Calculations on orthorhombic BiF$_3$ with r2SCAN+rVV10 yield a density of 8.35 g/cc, an energy above the convex hull of competing phases of -333 meV/atom and an energy of cohesion of 3.97 eV atom⁻¹. Measurements on BiF3 (phase not stated) find a density of 8.3 g/cm³ and a cohesive energy of 3.47 eV per atom (heats of formation). With r2SCAN+D4, we obtain for Sb$_2$Si$_3$O$_9$ (space group P6$_3$/m, no. 176) a density of 4.15 g/cc and an energy above the convex hull of competing phases of -6 meV/atom. With r2SCAN+rVV10, we obtain for Gd$_3$GaO$_6$ (space group Cmc2$_1$, no. 36) a density of 7.72 g/cc, an energy above the convex hull of competing phases of -12 meV/atom and an energy of cohesion of 6.71 eV atom⁻¹. With DFT (r2SCAN), we obtain for Sr16LaY7Ta8O48 (space group I4/m) a density of 6.37 g/cc, an energy above the convex hull of competing phases of 22 meV/atom and an energy of cohesion of 6.69 eV atom⁻¹. Calculations on orthorhombic Cr$_2$Mo$_3$O$_{12}$ with r2SCAN+U yield a density of 3.55 g/cc and an energy above the convex hull of competing phases of -21 meV/atom. Calculations on TiRhSn (space group F$\bar{4}$3m, no. 216) with DFT (r2SCAN) yield a density of 7.71 g/cc, an energy above the convex hull of competing phases of 70 meV/atom, an energy of cohesion of 5.07 eV atom⁻¹ and a total DOS at the Fermi energy of 0.87 per eV per atom. With DFT (r2SCAN), we obtain for TlBaAg$_2$Te$_4$ (space group I4mm, no. 107) a density of 7.07 g/cc, an energy above the convex hull of competing phases of 2 meV/atom, an energy of cohesion of 3.03 eV atom⁻¹ and a total DOS at the Fermi energy of 0.22 per eV per atom. Calculations on AlSn$_{16}$(BF$_4$)$_7$F$_{28}$ (space group Cm, no. 8) with r2SCAN+rVV10 yield a density of 4.17 g/cc, an energy above the convex hull of competing phases of 14 meV/atom and an energy of cohesion of 4.67 eV atom⁻¹. With DFT (r2SCAN), we obtain for PdAu (space group Pmma, no. 51) (without spin polarization) a density of 15.52 g/cc, an energy of cohesion of 3.84 eV atom⁻¹ and a total DOS at the Fermi energy of 0.56 per eV per atom. With r2SCAN+rVV10, we obtain for Co2B (space group I4/mcm) a density of 8.34 g/cc, an energy above the convex hull of competing phases of 7 meV/atom, an energy of cohesion of 5.62 eV atom⁻¹ and a total DOS at the Fermi energy of 0.41 per eV per atom. As measured, it has a density of 8.05 g/cm³ (tetragonal). Calculations on SrTiN$_2$ (space group P4/nmm, no. 129) with DFT (r2SCAN) yield a density of 4.68 g/cc, an energy above the convex hull of competing phases of -134 meV/atom and an energy of cohesion of 5.62 eV atom⁻¹. With DFT (r2SCAN), we obtain for Mn$_6$Co$_5$Ge (space group P3m1, no. 156) a density of 8.07 g/cc, an energy above the convex hull of competing phases of 49 meV/atom, an energy of cohesion of 4.09 eV atom⁻¹ and a total DOS at the Fermi energy of 0.33 per eV per atom. Calculations on GaSnSbO6 (space group P42nm) with DFT (r2SCAN) yield a density of 6.70 g/cc, an energy above the convex hull of competing phases of -6 meV/atom and an energy of cohesion of 4.68 eV atom⁻¹. With r2SCAN+rVV10, we obtain for AgGa$_5$Se$_8$ (space group Amm2, no. 38) a density of 5.32 g/cc, an energy above the convex hull of competing phases of 12 meV/atom and an energy of cohesion of 3.48 eV atom⁻¹. Calculations on Hg$_4$CdSe$_5$ (space group I$\bar{4}$m2, no. 119) with r2SCAN+rVV10 yield a density of 7.52 g/cc, an energy above the convex hull of competing phases of 21 meV/atom and an energy of cohesion of 2.09 eV atom⁻¹. Calculations on Mg$_3$ZrCu$_8$ (space group P3m1, no. 156) with DFT (r2SCAN) yield a density of 6.58 g/cc, an energy above the convex hull of competing phases of 4 meV/atom, an energy of cohesion of 3.64 eV atom⁻¹ and a total DOS at the Fermi energy of 0.56 per eV per atom. With r2SCAN+rVV10, we obtain for CuMg2InSe4 (space group Cm) a density of 4.48 g/cc, an energy above the convex hull of competing phases of 45 meV/atom and an energy of cohesion of 3.61 eV atom⁻¹. With DFT (r2SCAN), we obtain for Pb2IrO6 (space group P42/mnm) a density of 9.88 g/cc, an energy above the convex hull of competing phases of 53 meV/atom and an energy of cohesion of 4.25 eV atom⁻¹. With DFT (r2SCAN), we obtain for Tl2O3 (space group Ia-3) (no spin) a density of 10.18 g/cc, an energy of cohesion of 3.32 eV atom⁻¹ and a total DOS at the Fermi energy of 0.048 per eV per atom. In the lab, Tl2O3 (Ia-3) shows a cohesive energy of 3.12 eV per atom (heats of formation). In the lab, Tl2O3 (cubic, Ia-3) shows a density of 10.2 g/cm³ (298 K). Calculations on Sr5In2Bi6 (space group Pbam) with r2SCAN+rVV10 yield a density of 6.90 g/cc, an energy above the convex hull of competing phases of -19 meV/atom, an energy of cohesion of 3.19 eV atom⁻¹ and a total DOS at the Fermi energy of 0.02 per eV per atom. With DFT (r2SCAN), we obtain for Ca$_4$In$_2$N (space group I4$_1$/amd, no. 141) a density of 3.86 g/cc, an energy above the convex hull of competing phases of -36 meV/atom, an energy of cohesion of 3.36 eV atom⁻¹ and a total DOS at the Fermi energy of 0.28 per eV per atom. Measurements on Ca4In2N (tetragonal) find a density of 3.82 g/cm³ (X-ray density from lattice parameters). Calculations on CaNi4Zn (space group P-6m2) with r2SCAN+rVV10 yield a density of 6.87 g/cc, an energy above the convex hull of competing phases of 2 meV/atom, an energy of cohesion of 4.08 eV atom⁻¹ and a total DOS at the Fermi energy of 0.96 per eV per atom. With DFT (r2SCAN), we obtain for Ni8Pt (space group I4/mmm) a density of 11.02 g/cc, an energy above the convex hull of competing phases of 8 meV/atom, an energy of cohesion of 4.78 eV atom⁻¹ and a total DOS at the Fermi energy of 1.18 per eV per atom. Calculations on AuW$_{23}$N$_{48}$ (space group P1, no. 1) with DFT (r2SCAN) yield a density of 5.83 g/cc, an energy above the convex hull of competing phases of 296 meV/atom and an energy of cohesion of 5.94 eV atom⁻¹.